- Al3NAs2 [I-4m2], +4.5% biaxial strain in the (001) plane, other dimensions held: r²SCAN strain energy E_s 49.67 meV/atom, average in-plane normal stress (+ tensile, − compressive) 9.123 GPa
- Ga7AlS8 [P3m1], -1% uniaxial strain along [11-20]: r²SCAN+D3(BJ) strain energy E_s 0.784 meV/atom, uniaxial stress (tension positive) -1.175 GPa
- herzenbergite (SnS), ε_biax = +2.4% in the (010) plane: PBEsol (remark: doubtful: it relaxed to a cell whose proportions differ from the given one's by over 8%) strain energy E_s 4.680 meV/atom, average in-plane normal stress (+ tensile, − compressive) 1.241 GPa
- orthorhombic Al₄InSbAs₄ [Imm2], under biaxial strain of +1.5% in the (001) plane, other dimensions fixed: AM05 strain energy E_s 4.813 meV/atom, average in-plane normal stress (+ tensile, − compressive) 1.994 GPa
- trigonal Sn₄HfS₆Se₄ [P3m1], ε_biax = -1.5% in the (0001) plane: PET-OMat-S+D3(BJ) (machine-learned potential) strain energy E_s 4.876 meV/atom, average in-plane normal stress (+ tensile, − compressive) -2.230 GPa
- cubic MoLaRa₂O₆ [Fm-3m], under biaxial strain of -1.5% in the (001) plane, other dimensions fixed: PET-MAD-S 1.6 (machine-learned potential) strain energy E_s 11.02 meV/atom, average in-plane normal stress (+ tensile, − compressive) -4.819 GPa
- scheelite-type BaMoO4 [I41/a], -0.75% biaxial strain in the (001) plane: vdW-DF3-opt1 strain energy E_s 0.715 meV/atom, average in-plane normal stress (+ tensile, − compressive) -0.848 GPa
- rhombohedral graphite (C) [R-3m], ε_biax = -1.2% in the (0001) plane: LDA strain energy E_s 10.54 meV/atom, average in-plane normal stress (+ tensile, − compressive) -16.70 GPa
- Cu3Sn [P63/mmc], +0.75% shear strain between [1-100] and [11-20]: AM05 strain energy E_s 0.031 meV/atom, shear component of the stress tensor 0.132 GPa
- rhombohedral Sn₃TeSe₈ [R-3m], strained +2.25% in shear between [11-20] and [0001]: HSE06+D3(BJ) strain energy E_s 0.505 meV/atom, shear component of the stress tensor 0.286 GPa
- rhombohedral GeSi₃ [R-3], under biaxial strain of +1% in the (0001) plane, other dimensions fixed: r²SCAN strain energy E_s 2.396 meV/atom, average in-plane normal stress (+ tensile, − compressive) 2.020 GPa
- orthorhombic Ni₂W [Immm], ε_biax = +2% in the (001) plane: SevenNet-0 (machine-learned potential) strain energy E_s 12.26 meV/atom, average in-plane normal stress (+ tensile, − compressive) 7.890 GPa
- Ta3Rh5 [Cmmm], +1.6% biaxial strain in the (001) plane: MACE-MPA-0 (machine-learned potential) strain energy E_s 6.228 meV/atom, average in-plane normal stress (+ tensile, − compressive) 3.930 GPa
- rhombohedral Bi₂S₂Se [R-3m], +1.6% uniaxial deformation along [1-100]: rVV10 strain energy E_s 1.343 meV/atom, uniaxial stress (tension positive) 0.980 GPa
- tetragonal NbTl₂FrS₄ [I-42m], -0.8% uniaxial deformation along [110]: PBEsol strain energy E_s -0.006 meV/atom, uniaxial stress (tension positive) -0.006 GPa
- beta-PtO₂ [Pnnm], [001] axis strained by -4.5%, remaining dimensions unchanged: AM05 strain energy E_s 32.14 meV/atom, uniaxial stress (tension positive) -21.50 GPa